Ta4Ru5Ag (C2/m); HISS; electronic density of states near the Fermi level (within about 0.2 eV): 0.332 states/eV per atom
Sc4RhAu2Ga (R-3m); GGA-PBEsol; electronic density of states near the Fermi level (within about 0.2 eV): 0.654 states/eV per atom